With HSE, we obtain for BaSrMo₂O₈ (Pm) (+1.6% biaxial strain in the (100) plane, other dimensions held) an average nearest-neighbor distance of 1.883 Å, a minimum first-shell coordination distance d_min of Mo of 1.732 Å and a first-shell Mo bond distance (max.) of 1.786 Å.
Calculations on Sc4PdAg (Cmmm) with HSE (remark: without LO-TO splitting) yield a highest optical phonon frequency at Γ of 235 cm⁻¹.
Calculations on Mg₄MoTeO₁₀ (Amm2) with r²SCAN (remark: doubtful: the cell and its end members may not have kept one structure) yield a ΔE_mix vs. Cmcm Mg₂TeO₅ and Cmcm Mg₂MoO₅ of 2.850 meV atom⁻¹.
Calculations on KAgZn₃O₄ (Cm) (+0.8% biaxial strain in the (010) plane) with HSE (remark: without LO-TO splitting) yield a highest optical phonon frequency at Γ of 594 cm⁻¹.
Experiment gives unstrained Fe3Pt (Cu3Au (L1_2) type, ordered, Pm-3m) a saturation moment per atom of 2.2 μB (extrapolated to 0 K, magnetization). With HSE, we obtain for L12 Fe₃Pt (+1.5% biaxial strain in the (111) plane) a magnetization M of 2.43 Bohr magnetons per atom.
With r²SCAN, we obtain for NiSbAs (P2₁/c) (on the lattice of IrSbAs) a near-Fermi-level density of states (DOS, window half-width ≈ 0.4 eV) of 0.490 states/eV per atom.
With vdW-DF2, we obtain for B1 CsF (+2.25% biaxial strain in the (001) plane, other dimensions held) (remark: doubtful) a harmonic mean of the directional hole effective masses of 2.148 m_0.
Calculations on KHO (P21) with DD-r²SCANH yield a calculated bandgap energy of 8.23 eV.
With r²SCAN, we obtain for L12 PtAu₃ an intrinsic resistivity at 300 K of 4.1 μΩ-cm.
Calculations on Si₅C (P6̄m2) (-3% uniaxial strain along [1-100], other dimensions held) with HSE yield a calculated bandgap energy of 0.00 eV.
Calculations on Hf2Pd3Pt3 (Fmmm) with optB86b-vdW yield a near-Fermi-level density of states (DOS, window half-width ≈ 0.4 eV) of 0.319 states/eV per atom and a ΔE_mix vs. Pm3̄m HfPd₃ and Pm3̄m HfPt₃ of -24.84 meV atom⁻¹.
Calculations on CrPd₄ (I4/m) with AM05 (remark: not the ground state) yield a magnetization M of 0.65 Bohr magnetons per atom.
Calculations on TaNbW₂Mo₈ (P1̄) (-1.2% biaxial strain in the (100) plane) with r²SCAN yield a V/N of 15.8 Å³ per atom.
With GGA-PBEsol, we obtain for ordered AlP₀.₆As₀.₄ (I4̄m2) (remark: doubtful) an electron effective mass of 0.36 m_0.
Calculations on CsKAg₂O₄ (C2) (-3% biaxial strain in the (001) plane) with r²SCAN yield a static dielectric constant κ of 6.7.
With r²SCAN, we obtain for Ga₆NPSb₄ (Pmm2) an E_f of -0.16 eV atom⁻¹.
Calculations on Sn₃PbS₃Se (Pmmm) with PET-OMat-S (machine-learned potential) yield a maximum zone-centre vibrational frequency of the computational cell of 211.1 cm⁻¹.
With PBEsol+DMFT, we obtain for VSeBr (P2₁/m) (at 4 GPa) a largest long-lived d-shell local moment in the paramagnetic state of 1.853 μ_B and a max. d-shell μ_inst of 2.385 μ_B.
Calculations on Pd₂AuAl₃ (P4/mmm) with r²SCAN yield a V/N of 14.8 Å³ per atom.
Calculations on MgCd₂PClI₂ (Pm) with GGA-PBEsol (remark: without LO-TO splitting) yield a highest optical phonon frequency at Γ of 356 cm⁻¹.
With HSE, we obtain for Ag₂Pd₂AuSn (P1) a V/N of 17.2 Å³ per atom.
Calculations on MgHf₂Ir (Fm3̄m) with PET-OMAD-S (machine-learned potential) yield a polycrystalline shear modulus in the Voigt-Reuss-Hill approximation of 30.29 GPa, an E_Hill of 84.97 GPa, a C11 of 162.3 GPa, a C12 of 136.6 GPa, a C44 of 53.09 GPa and a Poisson's ratio (Voigt–Reuss–Hill average) of 0.402.
Calculations on ordered Hf₀.₅Ti₀.₅Ag (P4mm) with r²SCAN yield a phonon-limited in-plane resistivity ρab at 300 K of 16.17 μΩ-cm, a 300 K lattice-scattering resistivity along c of 26.67 μΩ-cm, an e-ph coupling constant of 0.262 and an electron mean free path (EMFP) at 300 K of 7.838 nm.
With PET-OMAD-S (machine-learned potential), we obtain for SrZnSn₃ (I4mm) a bulk modulus K of 46 GPa.
Calculations on Li₂AuInCl₆ (R3) with r²SCAN yield an E_f of -1.39 eV atom⁻¹.
With BEEF-vdW, we obtain for ZrMoTiTe6 (R3) a magnetization M of 0.16 Bohr magnetons per atom.
Calculations on V₄CN₃ (P2/m) with r²SCAN yield an intrinsic resistivity at 300 K of 36.6 μΩ-cm.
Calculations on ordered Sr₀.₈Ca₀.₂O (I4/m) with SevenNet-l3i5 (machine-learned potential) yield a polycrystalline shear modulus in the Voigt-Reuss-Hill approximation of 56.57 GPa, an E_Hill of 138.9 GPa, a C11 of 164.1 GPa, a C12 of 47.39 GPa, a C13 of 44.42 GPa and a C33 of 165.7 GPa.
Calculations on MgSiAs₂ (Cm) with GGA-PBEsol yield a V/N of 23.4 Å³ per atom.
With AM05, we obtain for MgYZn₂Pb (I4̄m2) an E_f of -0.18 eV atom⁻¹.
Calculations on Hg₂Zn₄S₅Se (R3m) (+1% biaxial strain in the (0001) plane) with PET-OMat-S (machine-learned potential) yield a lowest zone-centre optic mode frequency (negative when imaginary) of 23.06 cm⁻¹.
Calculations on SrZnO₂ (R3̄m) with LDA yield a lowest zone-centre optic mode frequency (negative when imaginary) of 117.4 cm⁻¹.